First-principles data

transition-state theory on rev-vdW-DF2//r²SCAN+rVV10 run on amorphous HfO2 with 6.7 OH per nm², reaction O-H* + HfCl4 → O-HfCl3* + HCl at a full inhibitor layer of butyl(dimethylamino)dimethylsilane (bound by SiMe2(nBu)(NMe2) + H* → SiC6H15* + C2H7N; 2.5 per nm²), less one molecule per cell,, 1.19 nm² cell, gas at 10 Pa (remark: not checked against measurements; one patch of a glass that a learned potential made; with estimated vibrations) finished: Arrhenius activation energy referenced to the adsorbed state at 250 °C = 0.99 eV, common logarithm of the forward reaction rate coefficient (per second, from the adsorbed state) at 250 °C = 3.6, log10 of the reverse rate constant in s⁻¹ at 250 °C = 10.8, log10 of the reaction probability at 250 °C = -0.9
transition-state theory on r²SCAN+rVV10 run on amorphous SiO₂ with 4.1×10¹⁴ OH/cm², reaction O-H* + RuCpEt(CO)2 → O-RuEt(CO)2* + CpH (RuCpEt(CO)2 = dicarbonyl(cyclopentadienyl)(ethyl)ruthenium) at a full inhibitor layer of acetic acid (bound by AcOH + OH* → C2H3O2* + H2O; 3.4 per nm²), less one molecule per cell,, 10 Pa gas pressure, 1.45 nm² cell (remark: not checked against measurements; one patch of a glass that a learned potential made; the slab has a lower form; with estimated vibrations) finished: Arrhenius activation energy referenced to the adsorbed state at 250 °C = 1.40 eV, lg(A/s⁻¹) for the forward reaction of the adsorbed reactant, T = 250 °C = 12.3, common logarithm of the forward reaction rate coefficient (per second, from the adsorbed state) at 250 °C = -1.2, log10 of the reverse rate constant in s⁻¹ at 250 °C = 7.4, activation energy from the local Arrhenius slope for gaseous product desorption at 250 °C = 0.92 eV, lg(A/s⁻¹), desorption of the gaseous product, T = 250 °C = 16.6
transition-state theory on r²SCAN+rVV10 run on TiN (100), bare, reaction C6H9* + H2 → BuCCH + H* at a full inhibitor layer of 1-hexyne (bound by BuCCH → C6H9* + ½ H2; 5.6 per nm²), 10 Pa gas pressure, 1.78 nm² cell (remark: this method missed its lab check on layers' densities and losses; may be too slow, as its settled product isn't used) finished: Arrhenius activation energy referenced to the adsorbed state at 250 °C = 0.55 eV, lg(A/s⁻¹) for the forward reaction of the adsorbed reactant, T = 250 °C = 12.1, common logarithm of the forward reaction rate coefficient (per second, from the adsorbed state) at 250 °C = 6.8, log10 of the reverse rate constant in s⁻¹ at 250 °C = 11.9, activation energy from the local Arrhenius slope for gaseous product desorption at 250 °C = 1.34 eV, lg(A/s⁻¹), desorption of the gaseous product, T = 250 °C = 18.4
transition-state theory on optB88-vdW//r²SCAN+rVV10 run on clean Cu(111) surface, reaction HfCl4 → HfCl3* + Cl* at a full inhibitor layer of butyltrihydroxysilane (bound by Si(nBu)(OH)3 → SiC4H11O3* + ½ H2; 5.4 per nm²), 10 Pa gas pressure, 1.48 nm² cell (remark: not checked against measurements; from a constrained structure, not a true saddle; includes a rearrangement of the surface; the reference layer relaxed to a lower form; the top may be a constrained point on the way into the layer; with estimated vibrations) finished: Arrhenius activation energy referenced to the adsorbed state at 250 °C = 1.83 eV, common logarithm of the forward reaction rate coefficient (per second, from the adsorbed state) at 250 °C = -4.5, log10 of the one-way (forward) rate per site in s⁻¹ at 250 °C, with no reverse reaction = -14.4
transition-state theory on optB88-vdW//r²SCAN+rVV10 run on clean W(110) surface, reaction [C4H9S]* + HfCpCl3 → Cl* + [C4H9S]Hf(C5H5)Cl2 (HfCpCl3 = trichloro(cyclopentadienyl)hafnium) at a full inhibitor layer of butanethiol (bound by BuSH → C4H9S* + ½ H2; 6.1 per nm²), 10 Pa gas pressure, 1.48 nm² cell (remark: not checked against measurements; an inhibitor lifts off the surface, over an unknown barrier; from a constrained structure, not a true saddle; includes a rearrangement of the surface; the top may be a constrained point on the way into the layer; with estimated vibrations) finished: Arrhenius activation energy referenced to the adsorbed state at 250 °C = 2.64 eV, common logarithm of the forward reaction rate coefficient (per second, from the adsorbed state) at 250 °C = -13.2, log10 of the reaction probability at 250 °C = -27.8